With HSE06 ΔSCF on r²SCAN+rVV10 geometries, we obtain for a C atom (in a molecule with no bond to the surface; bonded to 2 H, O and C; one of 3 alike) of intact adsorbed Sb(OEt)3 on α-cristobalite SiO2(101) with 4.9 single silanols per nm² (coverage 0.61 per nm²) (remark: not checked against measurements; less sure, as electrons probably drifted into a level that the hole pulls down) a core-level C 1s binding-energy shift (relative to C bonded to 2 H, O and C in gaseous Sb(OEt)3) of 0.08 eV. Calculations on a C atom (in a molecule with no bond to the surface; bonded to 3 C and Ru; one of 2 alike) of intact adsorbed Ru(EtCp)2 on hydroxyl-covered monoclinic HfO2(-111) with OH densities of 2.3 nm⁻² (terminal) and 2.3 nm⁻² (bridging) (coverage 0.76 per nm²) with r²SCAN ΔSCF on r²SCAN+rVV10 geometries (remark: not checked against measurements) yield a core-level C 1s binding-energy shift (relative to C bonded to 3 C and Ru in gaseous Ru(EtCp)2) of -0.22 eV, an initial-state part of the C 1s shift (relative to C bonded to 3 C and Ru in gaseous Ru(EtCp)2) of 0.56 eV and a final-state (screening) part of the C 1s shift (relative to C bonded to 3 C and Ru in gaseous Ru(EtCp)2) of -0.78 eV.